Task: estimate the r2SCAN meta-GGA result for FeLiPt6 in Fm-3m, cubic.
Answer: Fe-projected spin moment magnitude from a calculation with spin-orbit coupling 3.52 Bohr magnetons, Pt-projected spin moment magnitude from a calculation with spin-orbit coupling 0.19 Bohr magnetons and total spin mag. moment incl. SO coupling 4.45 μB per formula unit

Task: estimate the r2SCAN meta-GGA result for IrMgRhV in F-43m, cubic.
Answer: DOS at EF with SOC 0.82 per eV per atom and cohesive energy Ec including the spin-orbit interaction 4.97 eV per atom

Q: What does r2SCAN meta-GGA give for AuCu6Pd in P-6m2, hexagonal?
A: The interband contribution to ε2 at 3 eV is 8.6 and the interband contribution to ε2 at 5 eV is 5.2.

Q: What does HSE06 hybrid DFT give for KMgTiCl6 in C2/c?
A: The largest absolute integrated magnetization in any Ti atomic sphere is 0.83 Bohr magnetons.